Compound & System & Theory & Remark & Common logarithm of the net per-site reaction rate in s⁻¹ at 150 °C, competition from other reactions ignored & Common logarithm of the net per-site reaction rate in s⁻¹ at 250 °C, competition from other reactions ignored & Common logarithm of the net per-site reaction rate in s⁻¹ at 350 °C, competition from other reactions ignored \\
\hline
bare W(110) slab & reaction Hf(NMe2)4 → C8H23HfN4* + H* (by C-H scission; Hf(NMe2)4 = tetrakis(dimethylamido)hafnium) at a full inhibitor layer of 1,2,4-triazole (bound by triazole → C2H3N3*; 2.7 per nm²), less one molecule per cell,, 1.48 nm² cell, gas at 10 Pa & transition-state theory on rev-vdW-DF2//r2SCAN+rVV10 & not checked against measurements; with estimated vibrations & 3.2 & 2.2 & 0.8 \\
amorphous Al$_2$O$_3$ surface bearing 7.2 OH groups per nm² & reaction [C3H7O]* + Mo(CO)6 → [C3H7O]Mo(CO)5* + CO at a full inhibitor layer of isopropanol (bound by iPrOH + OH* → C3H7O* + H2O; 3.6 per nm²), 1.11 nm² cell, gas at 10 Pa & transition-state theory on HSE06-D3(BJ)//r2SCAN+rVV10 & not checked against measurements; one patch of a glass that a learned potential made; the slab has a lower form; with estimated vibrations & -16.9 & -13.8 & -11.6 \\